Simulation summary

1. titanium aluminide (P3m1, no. 156), Ta_{Ti} center (site 1 of 5), 1 in 20: r²SCAN+SOC DOS near EF (about ±0.4 eV) 0.818 states/eV per atom
2. La2RhSn4 (Amm2), (110) surface, 6.5 Å film: DFT-HSE06 ionization energy 3.8 eV
3. Ti2Rh3 (I4/mmm, no. 139): HSE12 theoretical band gap Eg 0.0 eV
4. copper selenate (Pnma, no. 62), N_{O} center (1-fold site), 1 in 32: PBEsol+DMFT largest long-lived d-shell local moment in the paramagnetic state 0.950 μB, largest unscreened (instantaneous) d-shell local moment 1.030 μB
5. RbMnVCl6(11-20) surface (P312, no. 149), 9.5 Å film: DFT-HSE06 (remark: doubtful: the cells may differ in a second way, such as a distortion that only some of them made, so their differences needn't come from the stated change) conduction band minimum below the vacuum level 5.1 eV
6. Mg3RhGa2(010) surface (Immm, no. 71), 8.8 Å film: DFT-HSE06 (remark: doubtful: it includes the strain energy of another functional's geometry) surface energy per unit area 1.0 J/m2
7. ordered In0.8Al0.2N(100) surface (I-4m2, no. 119), 6.9 Å film: SCAN (remark: doubtful: the cells may differ in a second way, such as a distortion that only some of them made, so their differences needn't come from the stated change) conduction band minimum below the vacuum level 4.6 eV
8. Sc2SbBi (Pbcm), (010) surface, 10.8 Å film: DFT-r2SCAN average nearest-neighbor distance 2.927 angstrom, slab thickness between the outermost nuclei 9.608 angstrom, closest atom–atom distance 2.888 angstrom
9. Ti2FeRuAl4 (P-4m2, no. 115): vdW-DF2 mixing enthalpy with respect to F-43m TiRuAl2 and F-43m TiFeAl2 2.556 meV/atom
10. TiS2 (I41/amd), Ga substituting for Ti, 1 in 8: PET-OMat-S (machine-learned potential) substitution energy E_sub 3.4 eV
11. W8Ru (I4/mmm): DFT (LDA) DOS near EF (about ±0.2 eV) 0.824 states/eV per atom
12. Cd2Hg2STe3(010) surface (Cm, no. 8), 11.2 Å film: DFT-HSE06 theoretical band gap Eg 1.4 eV
13. Pb2CdSe3(10-10) surface (P-3m1, no. 164), 7.3 Å film: DFT-HSE06 surface energy per unit area 0.3 J/m2
14. Ti4CrAlC2 (P-6m2, no. 187): DFT-r2SCAN lattice constant a 3.027 angstrom, c lattice constant 13.78 angstrom
15. La2Rh4GaSn3 (C222), Pb substituting for Sn (4-fold site), 1 in 9: DFT-r2SCAN substitution energy E_sub 0.8 eV
16. Ag3Cu2Al3 (P3m1), neutral Al vacancy (next to 6 Ag and 6 Al), 32-atom cell, from the pure elements: DFT-HSE06 (remark: doubtful: it includes the strain energy of another functional's geometry) defect formation enthalpy ΔHf 0.5 eV
17. scandium disilicide (C2/c, no. 15), Lu_{Sc} center, 1 in 16: DFT-r2SCAN lattice constant a 5.224 angstrom, b 5.227 angstrom, c lattice constant 15.17 angstrom, avg. dopant–NN distance (10 neighbors) 2.864 angstrom, volume change per atom 0.617 %
18. Nb2CuC (P63/mmc), neutral Nb vacancy, 32-atom cell: OFR2 DOS near EF (about ±0.4 eV) 0.653 states/eV per atom
19. La2RhAu3Zn4 (P-4m2), neutral La-on-Zn antisite (site 2 of 3), 30-atom cell: r²SCAN+SOC DOS near EF (about ±0.4 eV) 0.590 states/eV per atom
20. AuBiOSe (P2_1, no. 4), As_{Se} center (site 1 of 2), 1 in 8: SCAN+rVV10 (remark: doubtful: it includes the strain energy of another functional's geometry) substitution energy E_sub 1.1 eV
21. LaPt3Sn (P2), Bi substituting for Sn, 1 in 6: DFT-HSE06 DOS near EF (about ±0.4 eV) 0.344 states/eV per atom
22. Hf3Cr2N5(001) surface (I4/mmm, no. 139), 10.9 Å film: DFT-PBEsol DOS near EF (about ±0.2 eV) 0.393 states/eV per atom, DOS spin polarization near EF 0.85 %, largest local spin magnetic moment μ_spin 2.331 μB
23. HfNb6Mo2, (001) film, about 9 Å thick (on the ordered crystal's own axes), with Ta for the outermost Nb: DFT (LDA) workfunction 3.4 eV
24. TaV2N(010) surface (C2/m, no. 12), 4.4 Å film: TM (remark: doubtful: it includes the strain energy of another functional's geometry) surface energy per unit area 2.7 J/m2
25. LaIr2In2(100) surface (I4/mmm, no. 139), 4.3 Å film: DFT-r2SCAN surface energy per unit area 1.1 J/m2
26. Ti5Ru4Ga (P4/mmm): PET-OMat-S (machine-learned potential) wavenumber of the lowest-lying optical phonon at the Brillouin zone centre (negative if imaginary) 70.48 cm⁻¹
27. TaSn2(010) surface (Fddd, no. 70), 4.9 Å film: DFT-r2SCAN surface energy per unit area 1.2 J/m2
28. SrLa2Sn2 (P4/mbm, no. 127): HSEsol DOS near EF (about ±0.4 eV) 0.528 states/eV per atom
29. PbSiGe16C2 (Pm, no. 6): DFT-r2SCAN DOS near EF (about ±0.4 eV) 0.137 states/eV per atom
30. VW2Si6 (C222, no. 21): DFT-r2SCAN formation energy -0.3 eV per atom
31. PtPdF5 (C2/c, no. 15), Ir_{Pt} center, 1 in 4: DFT-HSE06 (remark: doubtful) net μ_spin per cell 1 μB
32. IrPd5 (P-6m2, no. 187), Ag_{Pd} center (site 2 of 3), 1 in 45: PET-OMAD-S (machine-learned potential) substitution energy E_sub 0.0 eV